Crystal & Symmetry & Case & Method & Computed direct band gap [eV] \\
\hline
sodium selenate (Na₂SeO₄) & Fddd, #70 & +2.4% uniaxial strain along [001], other dimensions held & LDA & 3.152 \\